Calculated properties

compound & case & theory & Ir–O bond distance (reacting bond, first reactant) [Å] & Mayer's bond order for the reacting iridium-oxygen bond in the first-listed reactant & Hirshfeld charge of Ir in the first reactant [e] & R_H–O (reacting bond in reactant 2) [Å] & Mayer bond order in reactant 2 of the H–O bond involved in the reaction \\
\hline
gas-phase protonolysis Ir(acac)(cod) + HCOOH → Ir(HCOO)(cod) + Hacac & Hacac: acetylacetone (enol), acac: acetylacetonate, cod: 1,5-cyclooctadiene & ωB97X-D3(BJ) & 2.06 & 0.87 & 0.20 & 0.97 & 0.95 \\